{"compound": "amorphous In-Ga-Zn-O (In:Ga:Zn = 1:2:1)", "system": "In atom (with a share of the trapped electrons; neighbours O at 2.14, 2.17, 2.28, 2.37 and 2.40 Å; nearest metal In at 2.81 Å; 2.97 Å from the defect) at interstitial H (charge -1; as a hydroxyl; nearest metals Zn at 2.3 Å, Zn at 2.4 Å, Ga at 2.5 Å, In at 2.7 Å and In at 3.0 Å)", "method": "r²SCAN ΔSCF", "remark": "not checked against measurements; a learned potential made the glass; metals trap two of the electrons, and in HSE06 such forms are almost never as stable as charge +1; without the cell's charged background, about 0.2 eV higher per unit of positive charge", "ΔBE(In 3d) relative to the In mean in the defect-free film [eV]": -0.55}
{"compound": "amorphous In-Ga-Zn-O (In:Ga:Zn = 4:2:3)", "system": "metal with a share of the trapped electrons at an O vacancy (charge 0)", "method": "HSE06 ΔSCF on r²SCAN geometries", "remark": "not checked against measurements; a learned potential made the glass; some sites may ionize in a larger cell; some sites include a lasting rearrangement of the glass", "mean shift in In 3d core-electron binding energy (ΔCEBE) across 21 sites where the atom is indium, measured from that element's average in the defect-free film [eV]": -0.38, "min. ΔBE(In 3d) (21 In sites, vs. mean In BE of the defect-free film) [eV]": -1.06, "ΔBE(In 3d) relative to the In mean in the defect-free film (max of 21 In sites) [eV]": 0.08, "1σ of the In 3d CLS (N = 21 sites with In as that atom) [eV]": 0.29, "average In 3d binding energy shift of the 3 In atoms coordinated by 3 O, with respect to the In average in the defect-free film [eV]": -0.19, "average In 3d binding energy shift of the 11 In atoms coordinated by 4 O, with respect to the In average in the defect-free film [eV]": -0.39}